First-principles data

- Sm2Tl (space group Pmmn): DFT-r2SCAN real part of the dielectric constant at a wavelength of 633 nm 1.8, optical dielectric constant (imaginary part, 633 nm) 18
- intermetallic CaLa2Pd4Ga2 (space group C2/m): DFT-r2SCAN real part of the dielectric constant at a wavelength of 633 nm -5.2, optical dielectric constant (imaginary part, 633 nm) 13
- D022-ScAl3 (space group I4/mmm): DFT-r2SCAN real part of the dielectric constant at a wavelength of 633 nm 8.1, optical dielectric constant (imaginary part, 633 nm) 14
- Ru2CaAsP (space group I4mm): DFT-r2SCAN real part of the dielectric constant at a wavelength of 633 nm 7.1, optical dielectric constant (imaginary part, 633 nm) 17
- NbReSi (niobium rhenium silicide) (space group Ima2): DFT-r2SCAN real part of the dielectric constant at a wavelength of 633 nm 19, optical dielectric constant (imaginary part, 633 nm) 29
- Li2IrSi3 (space group P63/mmc): DFT-r2SCAN real part of the dielectric constant at a wavelength of 633 nm 16, optical dielectric constant (imaginary part, 633 nm) 11
- intermetallic ScInSn (space group Cmcm): DFT-r2SCAN real part of the dielectric constant at a wavelength of 633 nm -3.4, optical dielectric constant (imaginary part, 633 nm) 25
- MnRhAs2 (space group P-3m1): DFT-r2SCAN real part of the dielectric constant at a wavelength of 633 nm 0.07, optical dielectric constant (imaginary part, 633 nm) 17
- ScNiPb (space group P-62m): DFT-r2SCAN real part of the dielectric constant at a wavelength of 633 nm 5.3, optical dielectric constant (imaginary part, 633 nm) 21
- BaMgAs2 (barium magnesium arsenide) (space group I4/mmm): r²SCAN+rVV10 real part of the dielectric constant at a wavelength of 633 nm 3.2, optical dielectric constant (imaginary part, 633 nm) 1.3
- intermetallic ScNb2Ru3 (space group P4/mmm): DFT-r2SCAN real part of the dielectric constant at a wavelength of 633 nm 13, optical dielectric constant (imaginary part, 633 nm) 29
- PrNi (space group Cmcm): DFT-r2SCAN real part of the dielectric constant at a wavelength of 633 nm -1.5, optical dielectric constant (imaginary part, 633 nm) 24
- intermetallic Cu3Al (space group Pnma): DFT-r2SCAN real part of the dielectric constant at a wavelength of 633 nm -16, optical dielectric constant (imaginary part, 633 nm) 7.8
- Ti6GaAs2 (titanium gallium arsenide) (space group P-62m): DFT-r2SCAN real part of the dielectric constant at a wavelength of 633 nm -7.3, optical dielectric constant (imaginary part, 633 nm) 18
- ordered Hf0.75Ti0.25Fe (space group P4/mmm): DFT-r2SCAN real part of the dielectric constant at a wavelength of 633 nm 10, optical dielectric constant (imaginary part, 633 nm) 23
- Mo3AlB4 (molybdenum aluminum boride) (space group Pmmm): DFT-r2SCAN real part of the dielectric constant at a wavelength of 633 nm 8.9, optical dielectric constant (imaginary part, 633 nm) 27
- intermetallic Ta4W3 (space group R-3m): DFT-r2SCAN real part of the dielectric constant at a wavelength of 633 nm 0.09, optical dielectric constant (imaginary part, 633 nm) 22
- CaLaNi6Pd2B2 (space group P6/mmm): DFT-r2SCAN real part of the dielectric constant at a wavelength of 633 nm 0.10, optical dielectric constant (imaginary part, 633 nm) 21
- intermetallic ScRuAl (space group Pnma): DFT-r2SCAN real part of the dielectric constant at a wavelength of 633 nm 2.3, optical dielectric constant (imaginary part, 633 nm) 22
- intermetallic CaMg3Bi3 (space group R-3): r²SCAN+rVV10 real part of the dielectric constant at a wavelength of 633 nm 6.5, optical dielectric constant (imaginary part, 633 nm) 1.4
- Sc4GeSbTe2 (space group P2/m): DFT-r2SCAN real part of the dielectric constant at a wavelength of 633 nm 6.6, optical dielectric constant (imaginary part, 633 nm) 14
- intermetallic SrZrRh2 (space group P4/mmm): DFT-r2SCAN real part of the dielectric constant at a wavelength of 633 nm -1.3, optical dielectric constant (imaginary part, 633 nm) 13
- Ag2Au6Sb (silver gold antimonide) (space group Cmmm): DFT-r2SCAN real part of the dielectric constant at a wavelength of 633 nm -21, optical dielectric constant (imaginary part, 633 nm) 12
- intermetallic ThZn4 (space group I4/mmm): DFT-r2SCAN real part of the dielectric constant at a wavelength of 633 nm -2.6, optical dielectric constant (imaginary part, 633 nm) 21